Within HSE06 hybrid DFT, Ca2NSrZn in Pmmm, orthorhombic is found to have a density of states within about 0.4 eV of the Fermi level of 0.534 states/eV per atom.
A neutral tantalum-site vacancy in Pd9Ta2Zn in P4/mmm, tetragonal (24-atom cell) was studied in r2SCAN meta-GGA, where its density of states within about 0.4 eV of the Fermi level equals 0.613 states/eV per atom.
In2RhS4 in Imma, orthorhombic was studied in MS-B86bl, where its density of states within about 0.4 eV of the Fermi level equals 0.248 states/eV per atom.
In substituting for Mg (next to 8 Mg) in Mg14YSc in P4/mmm (3.57% In) was studied in GGA-PBEsol, where its density of states within about 0.4 eV of the Fermi level equals 0.536 states/eV per atom.
A neutral hydrogen interstitial defect in O8Pd3Sb in R-3m, rhombohedral (24-atom cell) was studied in DFT-LDA, where its density of states within about 0.4 eV of the Fermi level equals 0.343 states/eV per atom.
A neutral Ni-on-As antisite in NiAsS in P213 (24-atom cell) was studied in HSE06 hybrid DFT, where its density of states within about 0.4 eV of the Fermi level equals 0.147 states/eV per atom, its spin polarisation near the Fermi level equals 39.42 %, its net spin moment of the cell equals 9 μB and its largest spin moment on one atom equals 1.169 μB.
AlFe6GaSi4 in P6/mmm, hexagonal was studied in r2SCAN meta-GGA, where its density of states within about 0.4 eV of the Fermi level equals 0.436 states/eV per atom, its spin polarisation near the Fermi level equals -29.69 %, its shear modulus (Hill average) equals 102.2 GPa, its Young's modulus (Hill average) equals 249.8 GPa, its elastic constant C11 equals 323.4 GPa and its elastic constant C12 equals 86.79 GPa.
Within MVS, Al2Sc in P6_3/mmc, hexagonal is found to have a density of states within about 0.4 eV of the Fermi level of 0.503 states/eV per atom.
Within HSE06 hybrid DFT, a manganese atom occupying a molybdenum lattice site in Al5Mo in P6_322, hexagonal (25% Mn) is found to have a density of states within about 0.4 eV of the Fermi level of 0.171 states/eV per atom.
Within r2SCAN meta-GGA, a neutral Al vacancy in Ag5Al in P4/mmm (24-atom cell) (remark: doubtful) is found to have a density of states within about 0.4 eV of the Fermi level of 0.301 states/eV per atom.
A neutral ruthenium-site vacancy in GaPRu2 in P4/mmm, tetragonal (32-atom cell) was studied in r2SCAN meta-GGA (remark: doubtful: the average over energy may be far from the value at the Fermi level itself, and can even change the other way), where its density of states within about 0.4 eV of the Fermi level equals 0.295 states/eV per atom.
Ir2Nb3Ru7 in P-4m2, tetragonal was studied in MGGAC, where its density of states within about 0.4 eV of the Fermi level equals 0.940 states/eV per atom.